[HSE] RbK4CuSb2 in #166, (11-20) facet, slab thickness = 11.8 Å: ionization energy = 2.7 eV